With r2SCAN, we obtain for a neutral Zr vacancy in ZrAgCu (space group P-6m2) (36-atom cell) a mean outward shift of the defect site's first shell of neighbours of -0.036 Å and a largest shift of a host atom of 0.174 Å. Calculations on ZrTi2Nb3Ni9 (space group P1, no. 1) with r2SCAN yield a density of states within about 0.4 eV of the Fermi level of 0.874 states/eV per atom and an energy of mixing from Ti2Nb4Ni9 and Zr4Ti2Ni9 in the Cm structure of 4.836 meV/atom. With MACE-MPA-0 (machine-learned potential), we obtain for Br_Te in NaCl-type gallium telluride (substituted fraction x = 1/27) a substitution energy of -0.66 eV. With r2SCAN+SOC, we obtain for the (0 1 0) facet of ScBiS2 (space group C2/c, no. 15) (slab thickness = 9.1 Å) a work function of 4.54 eV.